First-principles data

We ran r2SCAN with half a core hole on an O atom (of a hydroxyl; neighbours Ga at 1.90 Å (which has 4 O), Zn at 2.00 Å (5 O); H at 1.000 Å; 1.0 Å from the defect) at interstitial H (charge +1; as a hydroxyl; nearest metals Ga at 2.2 Å, Ga at 2.4 Å, Zn at 2.5 Å, In at 3.0 Å and In at 3.0 Å) in amorphous indium gallium zinc oxide with an atomic ratio of In:Ga:Zn = 3:2:1 (remark: such values missed their lab check; a learned potential made the glass) and found that its O K-edge NEXAFS onset shift referenced to the same atom without the defect is 1.97 eV and its O K-edge absorption centroid shift relative to the same atom without the defect is 1.58 eV.
We ran LAK with a full core hole on r2SCAN geometries on an O atom (neighbours Ga at 1.86 Å (which has 4 O), Ga at 1.91 Å (4 O), In at 2.10 Å (5 O); 1.48 Å from the defect) at an O vacancy (charge +2; the missing O was bonded to 1 In and 2 Ga; nearest metals Ga at 1.9 Å, In at 2.0 Å, Ga at 2.2 Å, In at 2.9 Å and Ga at 3.6 Å) in amorphous indium gallium zinc oxide with an atomic ratio of In:Ga:Zn = 2:3:1 (remark: such values missed their lab check; a learned potential made the glass; includes a lasting rearrangement of the glass) and found that its O K-edge NEXAFS onset shift referenced to the same atom without the defect is 0.56 eV and its O K-edge absorption centroid shift relative to the same atom without the defect is 0.25 eV.
We ran r2SCAN with a full core hole on an O atom (neighbours Ga at 1.94 Å (which has 4 O), Zn at 2.00 Å (5 O), Zn at 2.03 Å (4 O), In at 2.17 Å (5 O); 2.52 Å from the defect) at an O vacancy (charge +2; the missing O was bonded to 1 In, 1 Ga and 2 Zn; nearest metals Ga at 2.2 Å, Zn at 2.2 Å, Zn at 2.3 Å, In at 2.5 Å and Zn at 2.9 Å) in amorphous In-Ga-Zn oxide (In:Ga:Zn = 1:3:6) (remark: such values missed their lab check; a learned potential made the glass) and found that its O K-edge NEXAFS onset shift referenced to the same atom without the defect is 0.04 eV and its O K-edge absorption centroid shift relative to the same atom without the defect is -0.16 eV.
We ran r2SCAN with a full core hole on an O atom (neighbours Ga at 1.90 Å (which has 4 O), In at 2.15 Å (5 O), In at 2.32 Å (6 O), In at 2.32 Å (6 O); 2.04 Å from the defect) at an O vacancy (charge +2; the missing O was bonded to 2 In and 1 Ga; nearest metals Ga at 1.8 Å, In at 2.0 Å, In at 2.5 Å, In at 3.4 Å and Zn at 3.5 Å) in amorphous indium gallium zinc oxide with an atomic ratio of In:Ga:Zn = 3:1:1 (remark: such values missed their lab check; a learned potential made the glass; includes a lasting rearrangement of the glass) and found that its O K-edge NEXAFS onset shift referenced to the same atom without the defect is 0.49 eV and its O K-edge absorption centroid shift relative to the same atom without the defect is -0.06 eV.
When an O atom (neighbours In at 2.08 Å (which has 5 O), In at 2.09 Å (5 O), Zn at 2.18 Å (5 O), In at 2.38 Å (5 O); 1.88 Å from the defect) at an O vacancy (charge +2; the missing O was bonded to 2 In and 1 Zn; nearest metals Zn at 2.3 Å, In at 2.3 Å, In at 2.5 Å, Zn at 3.0 Å and Zn at 3.1 Å) in amorphous indium-zinc oxide (5:1 In:Zn) is calculated with r2SCAN with half a core hole (remark: such values missed their lab check; a learned potential made the glass), the O K-edge NEXAFS onset shift referenced to the same atom without the defect is 0.43 eV and the O K-edge absorption centroid shift relative to the same atom without the defect is -0.22 eV.
We ran r2SCAN with a full core hole on an O atom (neighbours Zn at 1.88 Å (which has 4 O), Zn at 1.93 Å (4 O), In at 2.07 Å (5 O); 3.32 Å from the defect) at an O vacancy (charge 0; the missing O was bonded to 3 In; nearest metals In at 1.8 Å, In at 1.9 Å, In at 2.3 Å, Zn at 3.1 Å and Zn at 3.2 Å) in amorphous indium-zinc oxide (1:5 In:Zn) (remark: such values missed their lab check; a learned potential made the glass) and found that its O K-edge NEXAFS onset shift referenced to the same atom without the defect is -0.55 eV and its O K-edge absorption centroid shift relative to the same atom without the defect is 0.15 eV.
When an O atom (neighbours Zn at 1.95 Å (which has 4 O), Zn at 2.14 Å (4 O), In at 2.16 Å (5 O), In at 2.25 Å (5 O); 2.63 Å from the defect) at an O vacancy (charge 0; the missing O was bonded to 1 In and 3 Zn; nearest metals In at 1.7 Å, Zn at 2.0 Å, Zn at 2.3 Å, Zn at 2.5 Å and Zn at 3.4 Å) in amorphous indium gallium zinc oxide with an atomic ratio of In:Ga:Zn = 3:1:2 is calculated with r2SCAN with half a core hole (remark: such values missed their lab check; a learned potential made the glass; it may ionize in a larger cell), the O K-edge NEXAFS onset shift referenced to the same atom without the defect is -0.01 eV and the O K-edge absorption centroid shift relative to the same atom without the defect is 0.02 eV.
When the O atom (of those within 4 Å) whose 1s level changes most at an O vacancy (charge +2) in amorphous indium gallium zinc oxide with an atomic ratio of In:Ga:Zn = 10:1:1 is calculated with LAK with a full core hole on r2SCAN geometries (remark: such values missed their lab check; a learned potential made the glass; some sites aren't minima in HSE06; some sites include a lasting rearrangement of the glass), the O K-edge absorption onset shift relative to the same atom without the defect, maximum over 33 sites is 0.37 eV, the standard deviation (1σ) of the O K-edge absorption onset shift over 33 sites is 0.38 eV, the averaged shift in the absorption threshold energy of the O K edge relative to the same atom without the defect, 3 sites bonded to 2 In, 1 Ga and 1 Zn is -0.17 eV, the edge-onset shift of the O K-edge X-ray absorption, same atom with versus without the defect, mean over 6 sites bonded to 3 In is -0.30 eV, the ΔE_onset at the O K absorption edge (same atom, with defect minus without), mean over the 8 sites with 3 In + 1 Zn coordination is -0.21 eV and the edge-onset shift of the O K-edge X-ray absorption, same atom with versus without the defect, mean over 10 sites bonded to 4 In is -0.13 eV.
We ran LAK with a full core hole on r2SCAN geometries on an O atom (neighbours Ga at 1.77 Å (which has 4 O), Zn at 1.94 Å (4 O), In at 2.15 Å (5 O); 1.8 Å from the defect) at an O vacancy (charge +2; the missing O was bonded to 1 In, 1 Ga and 1 Zn; nearest metals Ga at 2.2 Å, In at 2.3 Å, Zn at 2.3 Å, Zn at 2.7 Å and Zn at 3.2 Å) in amorphous InGaZnO4 (cooled at 3 K/ps) (remark: such values missed their lab check; a learned potential made the glass) and found that its O K-edge NEXAFS onset shift referenced to the same atom without the defect is -0.15 eV and its O K-edge absorption centroid shift relative to the same atom without the defect is 0.22 eV.
When an O atom (neighbours In at 2.03 Å (which has 5 O), In at 2.12 Å (5 O), In at 2.17 Å (5 O); 2.7 Å from the defect) at an O vacancy (charge 0; the missing O was bonded to 3 In; nearest metals In at 1.7 Å, In at 2.1 Å, In at 2.5 Å, In at 3.1 Å and In at 3.1 Å) in amorphous indium gallium zinc oxide with an atomic ratio of In:Ga:Zn = 4:1:1 is calculated with r2SCAN with a full core hole (remark: such values missed their lab check; a learned potential made the glass; it may ionize in a larger cell), the O K-edge NEXAFS onset shift referenced to the same atom without the defect is -0.02 eV and the O K-edge absorption centroid shift relative to the same atom without the defect is -0.18 eV.
We ran r2SCAN with half a core hole on an O atom (neighbours Ga at 1.80 Å (which has 4 O), Ga at 1.82 Å (5 O), Zn at 2.09 Å (5 O); 3.04 Å from the defect) at an O vacancy (charge +2; the missing O was bonded to 3 Ga; nearest metals Ga at 2.6 Å, Ga at 2.7 Å, Ga at 2.8 Å, Ga at 3.0 Å and Ga at 3.4 Å) in amorphous Ga-Zn oxide (Ga:Zn = 5:1) (remark: such values missed their lab check; a learned potential made the glass) and found that its O K-edge NEXAFS onset shift referenced to the same atom without the defect is -0.27 eV and its O K-edge absorption centroid shift relative to the same atom without the defect is 0.32 eV.
When an O atom (neighbours Zn at 1.94 Å (which has 4 O), Zn at 2.04 Å (4 O), In at 2.17 Å (6 O), In at 2.45 Å (4 O); 3.85 Å from the defect) at an O vacancy (charge 0; the missing O was bonded to 1 In and 2 Zn; nearest metals Zn at 1.7 Å, In at 1.8 Å, Zn at 2.3 Å, Zn at 3.4 Å and Zn at 3.5 Å) in amorphous In-Zn oxide (In:Zn = 1:1) is calculated with r2SCAN with half a core hole (remark: such values missed their lab check; a learned potential made the glass; the structure isn't a minimum in HSE06), the O K-edge NEXAFS onset shift referenced to the same atom without the defect is -0.13 eV and the O K-edge absorption centroid shift relative to the same atom without the defect is 0.05 eV.
When an O atom (neighbours In at 2.13 Å (which has 5 O), In at 2.16 Å (5 O), In at 2.23 Å (6 O), In at 2.27 Å (6 O); 2.84 Å from the defect) at an O vacancy (charge 0; the missing O was bonded to 1 In, 1 Ga and 1 Zn; nearest metals Ga at 1.7 Å, Zn at 1.7 Å, In at 2.2 Å, In at 3.0 Å and Zn at 3.3 Å) in amorphous indium gallium zinc oxide with an atomic ratio of In:Ga:Zn = 2:1:3 is calculated with r2SCAN with a full core hole (remark: such values missed their lab check; a learned potential made the glass), the O K-edge NEXAFS onset shift referenced to the same atom without the defect is -0.31 eV and the O K-edge absorption centroid shift relative to the same atom without the defect is -0.20 eV.
When an O atom (neighbours Zn at 1.93 Å (which has 4 O), Zn at 2.01 Å (5 O), Zn at 2.10 Å (4 O), In at 2.14 Å (5 O); 2.03 Å from the defect) at an O vacancy (charge +2; the missing O was bonded to 2 In and 2 Zn; nearest metals In at 2.4 Å, In at 2.4 Å, Zn at 2.5 Å, Zn at 2.5 Å and Zn at 2.8 Å) in amorphous indium-zinc oxide (1:2 In:Zn) is calculated with LAK with a full core hole on r2SCAN geometries (remark: such values missed their lab check; a learned potential made the glass; includes a lasting rearrangement of the glass), the O K-edge NEXAFS onset shift referenced to the same atom without the defect is 0.19 eV and the O K-edge absorption centroid shift relative to the same atom without the defect is -0.53 eV.
We ran r2SCAN with half a core hole on the O atom (of those within 4 Å) whose 1s level changes most at an O vacancy (charge 0) in amorphous indium-zinc oxide (2:1 In:Zn) (remark: such values missed their lab check; a learned potential made the glass; some sites may ionize in a larger cell; some sites aren't minima in HSE06; some sites include a lasting rearrangement of the glass) and found that its edge-onset shift of the O K-edge X-ray absorption, same atom with versus without the defect, mean over 7 sites bonded to 3 In is -0.60 eV, its ΔE_onset at the O K absorption edge (same atom, with defect minus without), mean over the 6 sites with 3 In + 1 Zn coordination is -0.18 eV, its edge-onset shift of the O K-edge X-ray absorption, same atom with versus without the defect, mean over 5 sites bonded to 4 In is -0.54 eV, its shift of the intensity-weighted mean energy of the oxygen K-edge absorption from the same atom's defect-free value, averaged across 23 sites is -0.20 eV, its change in centroid energy of an atom's O K-edge absorption on introducing the defect, lowest of 23 sites is -0.62 eV and its O K-edge absorption centroid shift relative to the same atom without the defect, maximum over 23 sites is 0.08 eV.
When an O atom (neighbours Ga at 1.83 Å (which has 4 O), Ga at 1.87 Å (4 O), Ga at 2.02 Å (6 O); 3.39 Å from the defect) at an O vacancy (charge +2; the missing O was bonded to 1 In and 2 Ga; nearest metals Ga at 2.6 Å, In at 2.7 Å, Ga at 3.1 Å, Ga at 3.3 Å and Zn at 3.4 Å) in amorphous indium gallium zinc oxide with an atomic ratio of In:Ga:Zn = 1:4:1 is calculated with r2SCAN with half a core hole (remark: such values missed their lab check; a learned potential made the glass; includes a lasting rearrangement of the glass), the O K-edge NEXAFS onset shift referenced to the same atom without the defect is 0.15 eV and the O K-edge absorption centroid shift relative to the same atom without the defect is -0.14 eV.
When an O atom (of a hydroxyl; neighbours In at 2.16 Å (which has 5 O), In at 2.36 Å (6 O); H at 0.976 Å; 0.98 Å from the defect) at interstitial H (charge +1; as a hydroxyl; nearest metals In at 2.6 Å, In at 2.6 Å, In at 3.0 Å, In at 3.4 Å and In at 3.4 Å) in amorphous In-Ga oxide (In:Ga = 1:1) is calculated with r2SCAN with half a core hole (remark: such values missed their lab check; a learned potential made the glass), the O K-edge NEXAFS onset shift referenced to the same atom without the defect is 2.36 eV and the O K-edge absorption centroid shift relative to the same atom without the defect is 1.17 eV.
When an O atom (of a hydroxyl; neighbours In at 2.23 Å (which has 6 O), In at 2.30 Å (6 O), In at 2.48 Å (6 O); H at 0.974 Å; 0.97 Å from the defect) at interstitial H (charge +1; as a hydroxyl; nearest metals In at 2.6 Å, Zn at 2.7 Å, In at 2.8 Å, In at 2.8 Å and Ga at 2.9 Å) in amorphous indium gallium zinc oxide with an atomic ratio of In:Ga:Zn = 5:1:6 is calculated with r2SCAN with half a core hole (remark: such values missed their lab check; a learned potential made the glass), the O K-edge NEXAFS onset shift referenced to the same atom without the defect is 2.13 eV and the O K-edge absorption centroid shift relative to the same atom without the defect is 1.43 eV.
We ran LAK with a full core hole on r2SCAN geometries on an O atom (neighbours Ga at 1.90 Å (which has 4 O), Zn at 2.10 Å (4 O), In at 2.22 Å (5 O), In at 2.26 Å (6 O); 2.76 Å from the defect) at an O vacancy (charge +2; the missing O was bonded to 2 In, 1 Ga and 1 Zn; nearest metals Zn at 2.2 Å, In at 2.3 Å, In at 2.3 Å, Ga at 2.9 Å and Ga at 3.2 Å) in amorphous indium gallium zinc oxide with an atomic ratio of In:Ga:Zn = 1:3:2 (remark: such values missed their lab check; a learned potential made the glass) and found that its O K-edge NEXAFS onset shift referenced to the same atom without the defect is -0.67 eV and its O K-edge absorption centroid shift relative to the same atom without the defect is -0.15 eV.
We ran r2SCAN with half a core hole on the O atom (of those within 4 Å) whose 1s level changes most at an O vacancy (charge +2) in amorphous gallium-zinc oxide (1:1 Ga:Zn) (remark: such values missed their lab check; a learned potential made the glass; most sites include a lasting rearrangement of the glass) and found that its E_onset(defect) − E_onset(defect-free) for the O K edge of the same atom, averaged over 36 sites is -0.03 eV, its change in onset energy of an atom's O K-edge absorption on introducing the defect, lowest of 36 sites is -0.99 eV, its O K-edge absorption onset shift relative to the same atom without the defect, maximum over 36 sites is 1.16 eV, its standard deviation (1σ) of the O K-edge absorption onset shift over 36 sites is 0.47 eV, its ΔE_onset at the O K absorption edge (same atom, with defect minus without), mean over the 12 sites with 2 Ga + 1 Zn coordination is -0.08 eV and its ΔE_onset at the O K absorption edge (same atom, with defect minus without), mean over the 3 sites with 2 Ga + 2 Zn coordination is 0.26 eV.
We ran r2SCAN with half a core hole on an O atom (of a hydroxyl; neighbours Ga at 1.97 Å (which has 4 O), In at 2.16 Å (5 O), Zn at 2.35 Å (5 O); H at 0.994 Å; 0.99 Å from the defect) at interstitial H (charge +1; as a hydroxyl; nearest metals Ga at 2.3 Å, In at 2.5 Å, Ga at 2.8 Å, In at 2.9 Å and Zn at 3.0 Å) in amorphous indium gallium zinc oxide with an atomic ratio of In:Ga:Zn = 5:1:3 (remark: such values missed their lab check; a learned potential made the glass; includes a lasting rearrangement of the glass) and found that its O K-edge NEXAFS onset shift referenced to the same atom without the defect is 1.72 eV and its O K-edge absorption centroid shift relative to the same atom without the defect is 1.45 eV.
We ran r2SCAN with a full core hole on an O atom (neighbours Ga at 1.85 Å (which has 5 O), In at 2.05 Å (5 O), In at 2.12 Å (5 O); 2.39 Å from the defect) at an O vacancy (charge +2; the missing O was bonded to 3 In and 1 Ga; nearest metals In at 2.2 Å, Ga at 2.2 Å, In at 2.3 Å, In at 2.5 Å and In at 3.3 Å) in amorphous indium-gallium oxide (3:1 In:Ga) (remark: such values missed their lab check; a learned potential made the glass; the structure isn't a minimum in HSE06) and found that its O K-edge NEXAFS onset shift referenced to the same atom without the defect is -0.36 eV and its O K-edge absorption centroid shift relative to the same atom without the defect is 0.07 eV.
We ran r2SCAN with a full core hole on an O atom (neighbours Zn at 1.83 Å (which has 3 O), Zn at 1.89 Å (5 O), Zn at 1.94 Å (4 O); 3.22 Å from the defect) at an O vacancy (charge +2; the missing O was bonded to 4 Zn; nearest metals Zn at 2.3 Å, Zn at 2.7 Å, Zn at 2.8 Å, Zn at 3.4 Å and Zn at 3.7 Å) in amorphous gallium-zinc oxide (1:5 Ga:Zn) (remark: such values missed their lab check; a learned potential made the glass) and found that its O K-edge NEXAFS onset shift referenced to the same atom without the defect is -0.90 eV and its O K-edge absorption centroid shift relative to the same atom without the defect is -0.18 eV.
When an O atom (neighbours Ga at 1.86 Å (which has 4 O), Ga at 1.91 Å (4 O), Zn at 2.05 Å (4 O), Zn at 2.05 Å (4 O); 3.43 Å from the defect) at an O vacancy (charge +2; the missing O was bonded to 1 Ga and 2 Zn; nearest metals Zn at 2.5 Å, Zn at 2.5 Å, Ga at 2.9 Å, Ga at 3.1 Å and Ga at 3.4 Å) in amorphous gallium-zinc oxide (1:2 Ga:Zn) is calculated with LAK with a full core hole on r2SCAN geometries (remark: such values missed their lab check; a learned potential made the glass; includes a lasting rearrangement of the glass), the O K-edge NEXAFS onset shift referenced to the same atom without the defect is 0.14 eV and the O K-edge absorption centroid shift relative to the same atom without the defect is 0.11 eV.
When an O atom (neighbours Ga at 1.89 Å (which has 4 O), Ga at 1.93 Å (4 O), Ga at 1.98 Å (4 O); 2.02 Å from the defect) at an O vacancy (charge +2; the missing O was bonded to 3 Ga; nearest metals Ga at 2.3 Å, Ga at 2.3 Å, Ga at 2.5 Å, Ga at 3.1 Å and Ga at 3.1 Å) in amorphous Ga2O3 is calculated with LAK with a full core hole on r2SCAN geometries (remark: such values missed their lab check; a learned potential made the glass), the O K-edge NEXAFS onset shift referenced to the same atom without the defect is 0.43 eV and the O K-edge absorption centroid shift relative to the same atom without the defect is -0.48 eV.
When an O atom (neighbours Ga at 1.83 Å (which has 4 O), Ga at 1.93 Å (4 O), Ga at 2.11 Å (5 O); 1.51 Å from the defect) at an O vacancy (charge +2; the missing O was bonded to 3 Ga; nearest metals Ga at 1.9 Å, Ga at 1.9 Å, Ga at 2.1 Å, Ga at 3.2 Å and Zn at 3.5 Å) in amorphous gallium-zinc oxide (2:1 Ga:Zn) is calculated with r2SCAN with half a core hole (remark: such values missed their lab check; a learned potential made the glass; includes a lasting rearrangement of the glass), the O K-edge NEXAFS onset shift referenced to the same atom without the defect is 0.08 eV and the O K-edge absorption centroid shift relative to the same atom without the defect is -0.98 eV.
When the O atom (of those within 4 Å) whose 1s level changes most at an O vacancy (charge 0) in amorphous indium gallium zinc oxide with an atomic ratio of In:Ga:Zn = 4:2:3 is calculated with r2SCAN with half a core hole (remark: such values missed their lab check; a learned potential made the glass; some sites may ionize in a larger cell; some sites include a lasting rearrangement of the glass), the averaged shift in the absorption threshold energy of the O K edge relative to the same atom without the defect, 3 sites bonded to 2 In, 1 Ga and 1 Zn is -0.20 eV, the ΔE_onset at the O K absorption edge (same atom, with defect minus without), mean over the 4 sites with 3 In + 1 Zn coordination is -0.40 eV, the averaged shift in the absorption threshold energy of the O K edge relative to the same atom without the defect, 4 sites bonded to 1 In, 1 Ga and 1 Zn is -0.36 eV, the shift of the intensity-weighted mean energy of the oxygen K-edge absorption from the same atom's defect-free value, averaged across 23 sites is -0.12 eV, the change in centroid energy of an atom's O K-edge absorption on introducing the defect, lowest of 23 sites is -0.40 eV and the O K-edge absorption centroid shift relative to the same atom without the defect, maximum over 23 sites is 0.37 eV.
When an O atom (neighbours Ga at 1.86 Å (which has 4 O), Ga at 1.88 Å (4 O), Ga at 1.96 Å (3 O); 2.9 Å from the defect) at an O vacancy (charge 0; the missing O was bonded to 3 Ga; nearest metals Ga at 1.4 Å, Ga at 1.5 Å, Ga at 2.3 Å, Ga at 2.7 Å and Ga at 3.4 Å) in amorphous In-Ga oxide (In:Ga = 1:5) is calculated with LAK with a full core hole on r2SCAN geometries (remark: such values missed their lab check; a learned potential made the glass; includes a lasting rearrangement of the glass), the O K-edge NEXAFS onset shift referenced to the same atom without the defect is 0.03 eV and the O K-edge absorption centroid shift relative to the same atom without the defect is -0.16 eV.
When an O atom (neighbours In at 2.10 Å (which has 4 O), In at 2.17 Å (5 O), In at 2.24 Å (6 O), In at 2.41 Å (5 O); 2.57 Å from the defect) at an O vacancy (charge +2; the missing O was bonded to 3 In; nearest metals In at 2.2 Å, In at 2.4 Å, In at 2.6 Å, In at 3.0 Å and In at 3.4 Å) in In₂O₃ in the amorphous state is calculated with LAK with a full core hole on r2SCAN geometries (remark: such values missed their lab check; a learned potential made the glass), the O K-edge NEXAFS onset shift referenced to the same atom without the defect is -0.07 eV and the O K-edge absorption centroid shift relative to the same atom without the defect is 0.00 eV.
We ran r2SCAN with half a core hole on an O atom (of a hydroxyl; neighbours Zn at 2.09 Å (which has 4 O), In at 2.16 Å (6 O), Zn at 2.18 Å (6 O); H at 0.977 Å; 0.98 Å from the defect) at interstitial H (charge +1; as a hydroxyl; nearest metals Zn at 2.4 Å, Zn at 2.6 Å, In at 2.7 Å, In at 2.7 Å and In at 2.8 Å) in amorphous indium gallium zinc oxide with an atomic ratio of In:Ga:Zn = 2:2:1 (remark: such values missed their lab check; a learned potential made the glass) and found that its O K-edge NEXAFS onset shift referenced to the same atom without the defect is 2.33 eV and its O K-edge absorption centroid shift relative to the same atom without the defect is 1.20 eV.
We ran r2SCAN with a full core hole on an O atom (neighbours Ga at 1.81 Å (which has 4 O), Ga at 1.90 Å (4 O), In at 2.13 Å (6 O); 3.4 Å from the defect) at an O vacancy (charge 0; the missing O was bonded to 1 In and 2 Ga; nearest metals In at 1.5 Å, Ga at 1.9 Å, In at 3.2 Å, Ga at 3.2 Å and Ga at 3.4 Å) in amorphous indium-gallium oxide (2:1 In:Ga) (remark: such values missed their lab check; a learned potential made the glass; includes a lasting rearrangement of the glass) and found that its O K-edge NEXAFS onset shift referenced to the same atom without the defect is 0.51 eV and its O K-edge absorption centroid shift relative to the same atom without the defect is -0.09 eV.